Relaxed structures from a DFT study of these cases:
- the etch step (*Ge)3GeH + Br2(g) → (*Ge)2GeHBr + *GeBr (Br2 breaking the Ge-Ge back bond) on Ge(111), with one H on each top Ge atom
- the etch step Br2(g) → Br (on a further Ge) + Br (on the site's own Ge), with the surface's Ge-Ge and Ge-Ge (the named bond) parted, and Ge-H formed (the first reaction of Br2 near the Ge-Ge back bond of (*Ge)3GeH) on Ge(111), with one H on each top Ge atom

They can include metastable forms, forms that only their symmetry keeps from distorting, and reference structures, such as a clean host or a free molecule. Many lattices were held, and may come from another functional. Learned potentials proposed many of the starting structures, and made any amorphous part.

A slab (2 Br, 54 Ge and 18 H atoms), relaxed in r2SCAN+rVV10 with the first 27 atoms held:
74
Lattice="11.9997 0 0 -5.9999 10.3921 0 0 0 25" pbc="T T F"
H 0 0 6
H 4 0 6
H 8 0 6
H -2 3.464 6
H 2 3.464 6
H 6 3.464 6
H -4 6.928 6
H 0 6.928 6
H 4 6.928 6
Ge 0 0 7.541
Ge 4 0 7.541
Ge 8 0 7.541
Ge -2 3.464 7.541
Ge 2 3.464 7.541
Ge 6 3.464 7.541
Ge -4 6.928 7.541
Ge 0 6.928 7.541
Ge 4 6.928 7.541
Ge 0 2.309 8.358
Ge 4 2.309 8.358
Ge 8 2.309 8.358
Ge -2 5.773 8.358
Ge 2 5.773 8.358
Ge 6 5.773 8.358
Ge -4 9.237 8.358
Ge 0 9.237 8.358
Ge 4 9.237 8.358
Ge 0.004 2.312 10.797
Ge 7.998 2.31 10.797
Ge 3.999 2.462 10.799
Ge 2.138 5.695 10.804
Ge 5.871 5.7 10.806
Ge -1.997 5.761 10.788
Ge -3.999 9.241 10.795
Ge 0.012 9.242 10.796
Ge 4.005 9.243 10.802
Ge 2.048 1.184 11.548
Ge 5.955 1.186 11.55
Ge 0.051 4.643 11.55
Ge 10.003 1.161 11.612
Ge 7.958 4.643 11.551
Ge 2.016 8.029 11.557
Ge 5.999 8.032 11.56
Ge -1.992 8.073 11.577
Ge 4.005 4.617 12.078
Ge 2.043 1.144 13.981
Ge 5.975 1.146 13.983
Ge 0.01 4.664 13.985
Ge 8.012 4.662 13.987
Ge -1.988 8.087 14.013
Ge 1.923 8.112 13.996
Ge 6.104 8.108 13.999
Ge 10.008 1.163 14.055
Ge 0.054 0.026 14.796
Ge 7.963 0.028 14.796
Ge -1.987 3.495 14.809
Ge -1.99 10.374 14.836
Ge -3.959 6.93 14.864
Ge -0.01 6.932 14.86
Ge 1.722 3.305 15.06
Ge 6.303 3.304 15.062
Ge 4.011 7.732 15.168
Ge 4.013 3.821 15.758
H 0.105 0 16.344
H 4.01 8.784 16.304
H 1.912 10.389 16.344
H -1.986 3.536 16.359
H -3.975 6.929 16.411
H 0.005 6.929 16.408
H -1.991 10.317 16.377
H 1.152 2.994 16.472
H 6.875 2.99 16.471
Br 4.005 6.011 16.961
Br 4.013 2.599 17.798

A slab (2 Br, 54 Ge and 18 H atoms), relaxed in r2SCAN+rVV10 with the first 27 atoms held:
74
Lattice="11.9997 0 0 -5.9999 10.3921 0 0 0 27.5" pbc="T T F"
H 0 0 6
H 4 0 6
H 8 0 6
H -2 3.464 6
H 2 3.464 6
H 6 3.464 6
H -4 6.928 6
H 0 6.928 6
H 4 6.928 6
Ge 0 0 7.541
Ge 4 0 7.541
Ge 8 0 7.541
Ge -2 3.464 7.541
Ge 2 3.464 7.541
Ge 6 3.464 7.541
Ge -4 6.928 7.541
Ge 0 6.928 7.541
Ge 4 6.928 7.541
Ge 0 2.309 8.358
Ge 4 2.309 8.358
Ge 8 2.309 8.358
Ge -2 5.773 8.358
Ge 2 5.773 8.358
Ge 6 5.773 8.358
Ge -4 9.237 8.358
Ge 0 9.237 8.358
Ge 4 9.237 8.358
Ge 0.003 2.307 10.796
Ge 3.998 2.305 10.794
Ge 8.001 2.312 10.796
Ge -2.003 5.769 10.796
Ge 2.002 5.765 10.797
Ge 6.002 5.77 10.799
Ge -3.999 9.24 10.794
Ge -0.006 9.239 10.79
Ge 4.007 9.239 10.797
Ge 2.002 1.153 11.624
Ge 6.002 1.153 11.604
Ge 10.001 1.155 11.615
Ge 0 4.616 11.614
Ge 4.005 4.612 11.62
Ge 8 4.617 11.633
Ge -1.999 8.079 11.604
Ge 2.002 8.081 11.595
Ge 6.007 8.079 11.619
Ge 5.995 1.158 14.041
Ge -2.007 8.083 14.041
Ge 1.962 8.102 14.038
Ge 2.001 1.153 14.069
Ge 10.002 1.153 14.057
Ge 0 4.614 14.056
Ge 4.005 4.597 14.068
Ge 8 4.617 14.081
Ge 6.02 8.086 14.067
Ge 3.983 6.936 14.748
Ge 7.995 0.009 14.839
Ge -0.013 6.924 14.838
Ge -1.994 10.387 14.842
Ge -1.996 3.46 14.854
Ge 1.998 3.463 14.855
Ge 6.008 3.45 14.864
Ge -3.986 6.926 14.864
Ge 5.999 10.391 14.853
H 3.887 6.993 16.35
H 6.016 3.38 16.406
H -1.98 3.452 16.402
H 2 3.468 16.403
H -0.001 6.942 16.387
H -3.923 6.957 16.406
H -1.978 10.377 16.39
H 1.985 10.38 16.388
H 5.997 10.385 16.402
Br 5.261 6.181 17.529
Br 6.895 5.22 18.99

A slab (2 Br, 54 Ge and 18 H atoms), relaxed in r2SCAN+rVV10 with the first 27 atoms held:
74
Lattice="11.9997 0 0 -5.9999 10.3921 0 0 0 27.5" pbc="T T F"
H 0 0 6
H 4 0 6
H 8 0 6
H -2 3.464 6
H 2 3.464 6
H 6 3.464 6
H -4 6.928 6
H 0 6.928 6
H 4 6.928 6
Ge 0 0 7.541
Ge 4 0 7.541
Ge 8 0 7.541
Ge -2 3.464 7.541
Ge 2 3.464 7.541
Ge 6 3.464 7.541
Ge -4 6.928 7.541
Ge 0 6.928 7.541
Ge 4 6.928 7.541
Ge 0 2.309 8.358
Ge 4 2.309 8.358
Ge 8 2.309 8.358
Ge -2 5.773 8.358
Ge 2 5.773 8.358
Ge 6 5.773 8.358
Ge -4 9.237 8.358
Ge 0 9.237 8.358
Ge 4 9.237 8.358
Ge -0.004 2.311 10.797
Ge 4.001 2.3 10.793
Ge 8 2.439 10.805
Ge -2.112 5.708 10.805
Ge 1.995 5.742 10.797
Ge 6.132 5.697 10.805
Ge -3.991 9.241 10.792
Ge -0.024 9.25 10.787
Ge 4.024 9.256 10.797
Ge 2.008 8.077 11.529
Ge 1.996 1.157 11.615
Ge 6.04 1.18 11.571
Ge 9.964 1.183 11.581
Ge -0.043 4.634 11.581
Ge 4.051 4.632 11.551
Ge -2.002 8.034 11.572
Ge 6.014 8.032 11.55
Ge 8.012 4.611 12.037
Ge 1.711 8.247 13.934
Ge 5.994 1.168 14.006
Ge 10.001 1.166 14.019
Ge 4.03 4.479 13.986
Ge -0.011 4.609 14.02
Ge -2.017 8.08 14.007
Ge 6.135 8.128 13.986
Ge 2.002 1.153 14.061
H 3.003 7.501 14.658
Ge 11.988 0.01 14.846
Ge 1.986 3.469 14.845
Ge -1.984 10.383 14.82
Ge 7.99 0.073 14.854
Ge 4.431 6.68 14.888
Ge -0.072 6.897 14.855
Ge -1.861 3.381 15.038
Ge 5.917 3.36 15.046
Ge -3.954 7.051 15.047
Ge 8.022 4.605 15.289
H 2.026 3.505 16.39
H 0.005 6.971 16.397
H 5.977 10.349 16.391
H -1.955 10.366 16.368
H 1.964 10.363 16.396
H -1.398 3.113 16.493
H 5.441 3.101 16.497
H -3.968 7.593 16.498
Br 4.401 6.699 17.204
Br 8.031 4.6 17.719

A slab (2 Br, 54 Ge and 18 H atoms), relaxed in r2SCAN+rVV10 with the first 27 atoms held:
74
Lattice="11.9997 0 0 -5.9999 10.3921 0 0 0 27.5" pbc="T T F"
H 0 0 6
H 4 0 6
H 8 0 6
H -2 3.464 6
H 2 3.464 6
H 6 3.464 6
H -4 6.928 6
H 0 6.928 6
H 4 6.928 6
Ge 0 0 7.541
Ge 4 0 7.541
Ge 8 0 7.541
Ge -2 3.464 7.541
Ge 2 3.464 7.541
Ge 6 3.464 7.541
Ge -4 6.928 7.541
Ge 0 6.928 7.541
Ge 4 6.928 7.541
Ge 0 2.309 8.358
Ge 4 2.309 8.358
Ge 8 2.309 8.358
Ge -2 5.773 8.358
Ge 2 5.773 8.358
Ge 6 5.773 8.358
Ge -4 9.237 8.358
Ge 0 9.237 8.358
Ge 4 9.237 8.358
Ge -0.007 2.313 10.797
Ge 3.997 2.299 10.791
Ge 7.997 2.441 10.804
Ge -2.115 5.709 10.804
Ge 1.994 5.74 10.796
Ge 6.131 5.698 10.803
Ge -3.992 9.245 10.79
Ge -0.021 9.249 10.79
Ge 4.024 9.258 10.796
Ge 4.05 4.631 11.546
Ge 6.014 8.034 11.544
Ge 2.014 8.073 11.533
Ge 1.992 1.16 11.618
Ge 6.038 1.181 11.567
Ge 9.96 1.185 11.58
Ge -0.047 4.636 11.581
Ge -2.005 8.036 11.568
Ge 8.011 4.612 12.037
Ge 1.712 8.247 13.943
Ge 5.984 1.174 14
Ge 9.993 1.172 14.017
Ge 4.024 4.483 13.979
Ge -0.018 4.615 14.019
Ge -2.028 8.085 14.001
Ge 6.127 8.132 13.977
Ge 1.994 1.16 14.064
H 2.984 7.512 14.724
Ge 11.979 0.013 14.841
Ge 7.979 0.082 14.849
Ge 1.98 3.477 14.844
Ge -0.085 6.904 14.85
Ge -1.992 10.387 14.818
Ge 4.423 6.685 14.88
Ge -1.866 3.386 15.038
Ge 5.91 3.365 15.042
Ge -3.964 7.054 15.042
Ge 8.016 4.609 15.29
H 2.024 3.516 16.389
H -0.014 6.977 16.392
H 5.967 10.346 16.386
H -1.958 10.368 16.365
H 1.95 10.375 16.391
H -1.403 3.116 16.492
H 5.433 3.102 16.491
H -3.976 7.601 16.491
Br 4.459 6.666 17.196
Br 8.032 4.601 17.72

A slab (2 Br, 54 Ge and 18 H atoms), relaxed in r2SCAN+rVV10 with the first 27 atoms held:
74
Lattice="11.9997 0 0 -5.9999 10.3921 0 0 0 27.5" pbc="T T F"
H 0 0 6
H 4 0 6
H 8 0 6
H -2 3.464 6
H 2 3.464 6
H 6 3.464 6
H -4 6.928 6
H 0 6.928 6
H 4 6.928 6
Ge 0 0 7.541
Ge 4 0 7.541
Ge 8 0 7.541
Ge -2 3.464 7.541
Ge 2 3.464 7.541
Ge 6 3.464 7.541
Ge -4 6.928 7.541
Ge 0 6.928 7.541
Ge 4 6.928 7.541
Ge 0 2.309 8.358
Ge 4 2.309 8.358
Ge 8 2.309 8.358
Ge -2 5.773 8.358
Ge 2 5.773 8.358
Ge 6 5.773 8.358
Ge -4 9.237 8.358
Ge 0 9.237 8.358
Ge 4 9.237 8.358
Ge 0.002 2.312 10.794
Ge 4.006 2.31 10.793
Ge 7.997 2.31 10.791
Ge -1.999 5.774 10.794
Ge 2.003 5.776 10.796
Ge 6 5.773 10.795
Ge -4.002 9.232 10.798
Ge 0.003 9.236 10.796
Ge 4.005 9.232 10.798
Ge 2.004 1.153 11.602
Ge 6.003 1.152 11.617
Ge 10.001 1.154 11.6
Ge 0.004 4.62 11.612
Ge 4.003 4.617 11.616
Ge 8.002 4.617 11.609
Ge -1.997 8.083 11.614
Ge 2.004 8.083 11.621
Ge 6.002 8.076 11.633
Ge 2.029 1.171 14.046
Ge 9.974 1.173 14.044
Ge 6.004 1.154 14.062
Ge 0.004 4.62 14.055
Ge 4.006 4.622 14.059
Ge 8 4.625 14.05
Ge -1.997 8.081 14.057
Ge 2.01 8.079 14.065
Ge 6.002 8.068 14.084
Ge 0.001 0.021 14.758
Ge -1.999 3.475 14.844
Ge 2.007 3.472 14.849
Ge 6.006 3.466 14.847
Ge 0.006 6.929 14.845
Ge -3.987 6.924 14.86
Ge 3.999 6.919 14.866
Ge -1.992 10.386 14.853
Ge 2.002 10.385 14.855
H 8.019 0.003 16.404
H 0.001 0.121 16.362
H -1.996 3.461 16.393
H 2.006 3.456 16.398
H 6.011 3.462 16.396
H -3.959 6.882 16.405
H 0.006 6.923 16.394
H 3.976 6.887 16.404
H -2.004 10.391 16.402
Br 6.031 9.014 17.686
Br 6.071 7.268 19.312

A slab (2 Br, 54 Ge and 18 H atoms), relaxed in r2SCAN+rVV10 with the first 27 atoms held:
74
Lattice="11.9997 0 0 -5.9999 10.3921 0 0 0 27.5" pbc="T T F"
H 0 0 6
H 4 0 6
H 8 0 6
H -2 3.464 6
H 2 3.464 6
H 6 3.464 6
H -4 6.928 6
H 0 6.928 6
H 4 6.928 6
Ge 0 0 7.541
Ge 4 0 7.541
Ge 8 0 7.541
Ge -2 3.464 7.541
Ge 2 3.464 7.541
Ge 6 3.464 7.541
Ge -4 6.928 7.541
Ge 0 6.928 7.541
Ge 4 6.928 7.541
Ge 0 2.309 8.358
Ge 4 2.309 8.358
Ge 8 2.309 8.358
Ge -2 5.773 8.358
Ge 2 5.773 8.358
Ge 6 5.773 8.358
Ge -4 9.237 8.358
Ge 0 9.237 8.358
Ge 4 9.237 8.358
Ge 0.001 2.309 10.795
Ge 3.998 2.307 10.794
Ge 8 2.312 10.796
Ge -2.002 5.77 10.795
Ge 2.003 5.768 10.797
Ge 6.003 5.772 10.8
Ge -3.999 9.241 10.794
Ge -0.002 9.239 10.787
Ge 4.007 9.238 10.797
Ge 2 1.156 11.622
Ge 6.001 1.153 11.604
Ge 10.001 1.155 11.615
Ge 0 4.617 11.614
Ge 4.005 4.614 11.623
Ge 8.001 4.618 11.631
Ge -1.998 8.082 11.602
Ge 2.002 8.082 11.596
Ge 6.007 8.081 11.622
Ge 5.997 1.157 14.041
Ge -2.003 8.083 14.038
Ge 1.967 8.103 14.039
Ge 2.003 1.154 14.068
Ge 10.002 1.155 14.059
Ge 0.001 4.615 14.057
Ge 4.008 4.596 14.072
Ge 8.001 4.618 14.078
Ge 6.025 8.089 14.071
Ge 3.989 6.936 14.75
Ge 7.997 0.009 14.841
Ge -0.009 6.925 14.834
Ge -1.992 10.386 14.838
Ge 0 0.003 14.858
Ge 6.011 3.449 14.863
Ge -1.995 3.462 14.857
Ge 1.999 3.463 14.859
Ge -3.98 6.926 14.863
H 6.024 3.377 16.405
H -1.985 3.456 16.406
H 2.002 3.466 16.408
H -0.002 6.939 16.383
H -3.91 6.955 16.405
H 3.9 6.991 16.352
H -6 10.391 16.407
H -1.979 10.376 16.387
H 1.991 10.385 16.39
Br 5.298 6.183 17.531
Br 6.945 5.232 18.979
